We ran PBEsol on Sn4Si3Ge5 in Cm and found that its K0 is 61 GPa.

We ran PET-OMAD-S (machine-learned potential) on BeAg2Cl4 in I-42m and found that its K0 is 20 GPa.

When MnIr2Al3 in P4/mmm is calculated with PBEsol, the K0 is 205 GPa.

When Ti3MoRu2 in P4/mmm is calculated with PBEsol, the K0 is 217 GPa.

When Au6Zn8Ga in R-3 is calculated with PBEsol, the K0 is 115 GPa.

We ran SevenNet-l3i5 (machine-learned potential) on Sr2Ca2Mg2P2BiSb in Cm and found that its K0 is 39 GPa.

When Mg3CdSeTe3 in Amm2 is calculated with r2SCAN, the K0 is 41 GPa.

When Mg2LaPd in Cmcm is calculated with r2SCAN, the K0 is 56 GPa.

When TiCo4Ni4 in I4/mmm is calculated with EAM (force field), the K0 is 165 GPa.

When BaSrCu2Ge6 in Amm2 is calculated with HSE06, the K0 is 65 GPa.

When Nb2VSi2 in P4/mbm is calculated with PET-OMat-S (machine-learned potential), the K0 is 188 GPa.

When Ni3PdPt4Bi8 in P-3m1 is calculated with PET-OMat-S (machine-learned potential), the K0 is 93 GPa.

When Mn2CoNi in I-4m2 is calculated with MEAM (force field), the K0 is 164 GPa.

When VMoSi in P-62m is calculated with PET-OMat-S (machine-learned potential), the K0 is 210 GPa.

We ran HSE06 on KGeH3 in P2_1/m and found that its K0 is 11 GPa.

When Cr2AsPS8 in Cm is calculated with r²SCAN+rVV10, the K0 is 32 GPa.

When Ta2V2C3 in C2/m is calculated with PET-OMAD-S (machine-learned potential), the K0 is 237 GPa.

When InAlTe3 in Cmc2_1 is calculated with rVV10, the K0 is 28 GPa.

When BaYLiSe3 in P2_1/m is calculated with PBEsol, the K0 is 44 GPa.

When RhCoNiAl3 in P4mm is calculated with MACE-MPA-0 (machine-learned potential), the K0 is 186 GPa.

We ran PET-OMat-S (machine-learned potential) on ScRh4Ga3 in R-3m and found that its K0 is 168 GPa.

We ran PBEsol on ordered AlP0.2As0.2Sb0.6 in R3m and found that its K0 is 61 GPa.

When HfTiPd in Pnma is calculated with SevenNet-0 (machine-learned potential), the K0 is 137 GPa.

We ran MACE-MPA-0 (machine-learned potential) on ordered NaTa0.5Nb0.5O3 in R3 and found that its K0 is 111 GPa.